{"compound": "Sc2O2ClBr", "system": "Te_Br in a sheet, substituted fraction x = 1/4", "method": "r²SCAN+D3(BJ)", "remark": "doubtful", "E_vac − E_VBM [eV]": 6.51}
{"compound": "Ca2HfPbO6", "space_group": "P21/c", "system": "(010) facet, 11.6 Å thick layer", "method": "GGA-PBEsol", "E_vac − E_VBM [eV]": 6.23}
{"compound": "BeCdSe2", "space_group": "Pna21", "system": "(100) facet, 13.5 Å thick layer", "method": "TASK", "E_vac − E_VBM [eV]": 6.09}
{"compound": "NiSiSe", "system": "(100) surface slab, film thickness ~8 Å", "method": "GGA-PBEsol", "E_vac − E_VBM [eV]": 4.73}
{"compound": "PaCl4", "space_group": "I41/amd", "system": "(001) facet, 7.5 Å thick layer", "method": "r²SCAN", "E_vac − E_VBM [eV]": 5.17}
{"compound": "BaCu2Se2", "space_group": "P-3m1", "system": "(11-20) facet, 10.4 Å thick layer", "method": "PBEsol+D3", "E_vac − E_VBM [eV]": 3.37}
{"compound": "CsRbPdSe2", "space_group": "Imm2", "system": "(100) facet, 15.3 Å thick layer", "method": "HISS", "E_vac − E_VBM [eV]": 2.66}
{"compound": "BaBi2O4", "space_group": "R-3m", "system": "sheet, 2 layers", "method": "r²SCAN+D3(BJ)", "E_vac − E_VBM [eV]": 4.67}
{"compound": "SrGeSe3", "space_group": "C2/m", "system": "(001) facet, 9.4 Å thick layer", "method": "r²SCAN", "E_vac − E_VBM [eV]": 5.34}
{"compound": "Cs2CaF4", "space_group": "I4/mmm", "system": "(001) surface, 22.1 Å film", "method": "vdW-DF3-opt2", "E_vac − E_VBM [eV]": 6.23}
{"compound": "SrTa2O6", "space_group": "C2/m", "system": "(010) surface, 5.8 Å film", "method": "HSEsol", "E_vac − E_VBM [eV]": 7.52}
{"compound": "BaScAgS2Se", "space_group": "Cmcm", "system": "(110) facet, 3.8 Å thick layer", "method": "HISS", "E_vac − E_VBM [eV]": 5.17}
{"compound": "BaZnSn", "space_group": "P63/mmc", "system": "(11-20) surface, 9.3 Å film", "method": "HSE", "remark": "doubtful: this k-mesh is coarse for a metal", "E_vac − E_VBM [eV]": 3.27}
{"compound": "InAl3P2Sb2", "space_group": "R3m", "system": "(11-20) facet, 8.4 Å thick layer", "method": "vdW-DF2", "E_vac − E_VBM [eV]": 5.44}
{"compound": "Ag2SiAs2", "space_group": "I-42d", "system": "(110) surface, 7.2 Å film", "method": "r²SCAN", "E_vac − E_VBM [eV]": 5.13}
{"compound": "AgBS2", "space_group": "C2/c", "system": "(001) facet, 6.9 Å thick layer", "method": "LDA", "E_vac − E_VBM [eV]": 6.21}